Computed values

Compound; Symmetry; Method; Remark; Static dielectric constant
Cd2(SO4)(OH)2; C2/c; r2SCAN; -; 7.7
Rb2PtI6; Fm-3m; r2SCAN and r2SCAN+rVV10; has imaginary modes; 8.6
x-Ca2SiO4; P21/c; r2SCAN; -; 8.8
AgFe(SO4)2; C2/m; r2SCAN+U and HSE06; -; 10.0